Task: estimate the r²SCAN result for the (110) surface plane of AlCoRhTi in P4mm, No. 99 (4.2 Å thick layer).
Answer: electronic DOS in a window of about ±0.2 eV centered on the Fermi energy 0.698 states/eV per atom